Calculated properties

SnO2 (P42/mnm) doped on the Sn site at an atomic ratio Nb/(Nb+Sn) of 6.25% (1.7×10²¹ cm⁻³), non-SOC calculation, ordered array of neutral impurities, host at its undoped r2SCAN lattice constants | LAK on r2SCAN geometries (remark: not checked against measurements; dopant states pin the Fermi level, so the carrier count is an estimate) | shift ΔE of the lowest CBM-derived majority-spin level upon doping: 0.201 eV | spectral weight of the lowest level arising from conduction-band-edge splitting in the majority-spin channel: 83 % | shift of the second-lowest majority-spin component of the split CBM relative to the undoped CBM: 0.457 eV | spectral weight of the second-lowest level into which the conduction band edge splits (majority spin): 9 %
gallium-doped 4H-SiC (P6_3mc) with [Ga_C] = 7.6×10²⁰ cm⁻³ (1.56% of that sublattice), periodic neutral impurity centers of 3m symmetry, hexagonal site with a first shell of 4 Si, pristine r2SCAN lattice vectors, non-SOC calculation | LAK on r2SCAN geometries (remark: not checked against measurements; another form is close in energy, and other methods may prefer it) | dopant-induced shift of the lowest split conduction-band-edge level in the minority spin channel: -0.119 eV | spectral weight carried by the lowest level split from the bottom of the conduction band, for minority spin: 30 % | doping-induced energy shift of the second-lowest CBM sublevel, minority spin: 0.042 eV | spectral weight of the second-lowest-energy component of the split conduction band minimum in the minority-spin channel: 65 %
In-doped 4H-SiC (P6₃mc, 1.0×10²¹ cm⁻³, 2.08% of Si sites substituted), periodic neutral impurity centers of 3m symmetry, hexagonal site with a first shell of 4 C, pristine r2SCAN lattice vectors, non-SOC calculation | HSE06 on r2SCAN geometries (remark: not checked against measurements; another form is close in energy, and other methods may prefer it; its carriers are neither clearly free nor bound) | dopant-induced shift of the lowest split conduction-band-edge level in the minority spin channel: 0.021 eV | spectral weight carried by the lowest level split from the bottom of the conduction band, for minority spin: 28 % | doping-induced energy shift of the second-lowest CBM sublevel, minority spin: 0.070 eV | spectral weight of the second-lowest-energy component of the split conduction band minimum in the minority-spin channel: 57 % | shift on doping of the third-lowest level into which the conduction band edge splits (minority spin): 0.223 eV | spectral weight of the third-lowest level into which the conduction band edge splits (minority spin): 7 %
R3m-phase InGaZnO4 doped on the Ga site at W/(W + Ga) = 25 at.% (3.1×10²¹ W atoms/cm³), non-SOC calculation, crystal with distinct Ga and Zn layers, ordered array of charge-neutral dopants, local symmetry Cs, undoped lattice constants from r2SCAN | HSE06 on r2SCAN geometries (remark: not checked against measurements; another form is close in energy, and other methods may prefer it; dopant states pin the Fermi level, so the carrier count is an estimate) | shift ΔE of the lowest CBM-derived majority-spin level upon doping: -0.602 eV | spectral weight of the lowest level arising from conduction-band-edge splitting in the majority-spin channel: 61 % | shift of the second-lowest majority-spin component of the split CBM relative to the undoped CBM: 1.012 eV | spectral weight of the second-lowest level into which the conduction band edge splits (majority spin): 27 %
Si3Ge:Bi (P-4m2, [Bi] = 7.5×10²⁰ cm⁻³, 6.25% of Ge sites), atomically ordered alloy, neutral dopants on a regular lattice, r2SCAN cell of the dopant-free crystal, SOC off | HSE06 on r2SCAN geometries (remark: not checked against measurements) | dopant-induced shift of the lowest CBM sublevel: -0.250 eV | unfolding weight of the lowest-energy CBM sublevel: 87 % | energy shift on doping of the second-lowest component of the split conduction band minimum: 0.233 eV | spectral weight of the second-lowest level of the split conduction band edge: 10 %
InAs (F-43m) with C replacing 3.7% of the In atoms (6.6×10²⁰ cm⁻³), neutral dopants in a periodic supercell, lattice constants fixed at the undoped r2SCAN+rVV10 values, without SOC | r2SCAN (remark: not checked against measurements; its carriers are neither clearly free nor bound; the conduction band edge is ill-defined) | dopant-induced shift of the lowest CBM sublevel: -0.676 eV | unfolding weight of the lowest-energy CBM sublevel: 51 % | energy shift on doping of the second-lowest component of the split conduction band minimum: 0.532 eV | spectral weight of the second-lowest level of the split conduction band edge: 45 %
4H-SiC (P63mc) with Al on 6.25% of the Si sites (3.0×10²¹ cm⁻³), periodic array of neutral dopants, site beside 4 C (hexagonal), at the undoped r2SCAN lattice, site symmetry 3m, no spin-orbit coupling | r2SCAN (remark: not checked against measurements; another form is close in energy, and other methods may prefer it) | dopant-induced shift of the lowest CBM sublevel: 0.083 eV | unfolding weight of the lowest-energy CBM sublevel: 78 % | energy shift on doping of the second-lowest component of the split conduction band minimum: 0.319 eV | spectral weight of the second-lowest level of the split conduction band edge: 16 %
2H-MoS2:N (P63/mmc, 6.25% S-site substitution, [N] = 2.3×10²¹ cm⁻³), layered bulk, neutral dopants in a periodic supercell, undoped r2SCAN+rVV10 lattice parameters, without SOC | TASK on r2SCAN+rVV10 geometries (remark: not checked against measurements; its carriers are neither clearly free nor bound) | dopant-induced shift of the lowest CBM sublevel: 0.060 eV | unfolding weight of the lowest-energy CBM sublevel: 40 % | energy shift on doping of the second-lowest component of the split conduction band minimum: 0.156 eV | spectral weight of the second-lowest level of the split conduction band edge: 23 % | doping-induced shift of the third-lowest sublevel of the split conduction band edge: 0.260 eV | spectral weight of the third-lowest level into which the conduction band edge splits: 20 %
SiGe (F-43m) with C on 3.7% of the Si sites (8.7×10²⁰ cm⁻³), ordered alloy, periodic array of neutral dopants, at the undoped r2SCAN lattice, no spin-orbit coupling | TASK on r2SCAN geometries (remark: not checked against measurements) | dopant-induced shift of the lowest CBM sublevel: -0.084 eV | unfolding weight of the lowest-energy CBM sublevel: 16 % | energy shift on doping of the second-lowest component of the split conduction band minimum: 0.019 eV | spectral weight of the second-lowest level of the split conduction band edge: 81 %
Sb-doped 4H-SiC (P6₃mc, 3.0×10²¹ cm⁻³, 6.25% of Si sites substituted), periodic supercell, dopant charge state q = 0, k site next to 4 C, undoped r2SCAN cell parameters, site point group 3m, SOC not included | r2SCAN (remark: not checked against measurements; another form is close in energy, and other methods may prefer it) | dopant-induced shift of the lowest CBM sublevel: -0.247 eV | unfolding weight of the lowest-energy CBM sublevel: 83 % | energy shift on doping of the second-lowest component of the split conduction band minimum: 0.015 eV | spectral weight of the second-lowest level of the split conduction band edge: 9 %
As-doped 4H-SiC (P6₃mc, 3.0×10²¹ cm⁻³, 6.25% of C sites substituted), periodic neutral impurity centers of 3m symmetry, hexagonal site with a first shell of 4 Si, pristine r2SCAN lattice vectors, non-SOC calculation | r2SCAN (remark: not checked against measurements; another form is close in energy, and other methods may prefer it; its carriers are neither clearly free nor bound; the conduction band edge is ill-defined) | dopant-induced shift of the lowest CBM sublevel: -1.530 eV | unfolding weight of the lowest-energy CBM sublevel: 14 % | energy shift on doping of the second-lowest component of the split conduction band minimum: -0.219 eV | spectral weight of the second-lowest level of the split conduction band edge: 14 % | doping-induced shift of the third-lowest sublevel of the split conduction band edge: 0.024 eV | spectral weight of the third-lowest level into which the conduction band edge splits: 45 %
tellurium-doped 4H-SiC (P6_3mc) with [Te_Si] = 3.8×10²⁰ cm⁻³ (0.781% of that sublattice), periodic neutral impurity centers of 3m symmetry, hexagonal site with a first shell of 4 C, pristine r2SCAN lattice vectors, non-SOC calculation | TASK on r2SCAN geometries (remark: not checked against measurements; another form is close in energy, and other methods may prefer it) | dopant-induced shift of the lowest CBM sublevel: -0.020 eV | unfolding weight of the lowest-energy CBM sublevel: 66 % | energy shift on doping of the second-lowest component of the split conduction band minimum: 0.054 eV | spectral weight of the second-lowest level of the split conduction band edge: 26 %